According to HSE06 on r2SCAN geometries, an ordered substitutional alloy with Y occupying 1/4 of the Al sites in aluminium nitride (AlN) (P6_3mc) (WZ structure, P3m1 Al3YN4 cell, charge state q = 0, Y substituted on whole (0001) planes, tension ∥ [0001], other σij = 0) (remark: not checked against measurements; earlier instabilities weren't tested) has a theoretical tensile strength (estimated at the strain of the r2SCAN stress peak) of 32.0 GPa.
At the rev-vdW-DF2//r2SCAN+rVV10 level, the etch step (*Si)SiH2F → *SiF + SiH2(g) (SiH2 leaving) on Si(111) with a full layer of H, one on each top Si atom (surface area of 1.15 nm² per cell) (remark: r2SCAN+rVV10 missed its lab check on desorption; a structure isn't fully relaxed) shows a reaction energy to the separated products of 2.83 eV.
At the ωB97X-D3(BJ) level, gaseous SnCl3(OtBu)⁺ (doublet, cation of: (tert-butoxo)trichlorotin) (remark: the ion is at best metastable) shows a length of the shortest bond between central Sn and ligand Cl of 2.239 Å, a largest Sn–Cl separation between centre and ligand of 2.249 Å, a distance between Sn and O of 2.071 Å, a Cl-Sn-Cl bond angle (min.) of 115 degrees, a largest angle subtended at Sn by two Cl atoms of 116 degrees and a Cl-Sn-O bond angle (min.) of 100 degrees.
At the r²SCAN level, the polar Pca2₁ phase of Hf0.5Zr0.5O2 with 6.25 cat.% Sc and compensating vacancies on 1.56% of O sites ((001) film, 0% biaxial strain, Hf15Zr15Sc2O63 SQS cell, single domain, axis 1 = long axis, axis 3 ∥ P (fluorite reference)) (remark: not checked against measurements) shows an elastic stiffness C44 of 85 GPa, an elastic stiffness C55 of 81 GPa and an elastic stiffness C66 of 117 GPa.
According to PBE0-D3(BJ), the gas-phase reaction NbEt5 + NH3 → NbEt4(NH2) + C2H6 (remark: not checked against measurements) has a heat of reaction at 298 K (ΔH, negative if exothermic) of -97.6 kJ/mol and a ΔS_rxn at 298 K and 1 bar of 9 J/(mol K).
At the RPBE//rev-vdW-DF2 level, the fragmentation of adsorbed SiI2CH3 into CH3 and SiI2 adspecies on Si-terminated NbSi2(10-12) (remark: not checked against measurements; the surface itself rearranges) shows a ΔrE for separately adsorbed species of -0.01 eV.
At the LAK on r2SCAN geometries level, an O atom (bonded to 1 In and 2 Zn; 3.74 Å from the defect) at an O vacancy holding one H (charge -1; as H on metal; the missing O was bonded to 1 Ga and 2 Zn; nearest metals Ga at 1.8 Å, Zn at 2.0 Å, Zn at 2.6 Å, Zn at 3.2 Å and Zn at 3.7 Å) in amorphous In-Ga-Zn oxide (In:Ga:Zn = 1:1:2) (remark: such values missed their lab check; a learned potential made the glass; it may ionize in a larger cell; metals trap two of the electrons, and in HSE06 such forms are almost never as stable as charge +1; includes a lasting rearrangement of the glass) shows a NQCC C_Q for ¹⁷O of 2.74 MHz.
According to optB88-vdW//rev-vdW-DF2, Ni(CH3CH(CH3)NC(CH3)NC(CH3)CH3) on the Al/Ni-terminated NiAl(110) surface (remark: the same calculation in rev-vdW-DF2 missed its lab check) has an E_f (vs. Ni(s), CH4(g), NH3(g), H2(g)) of 6.62 eV.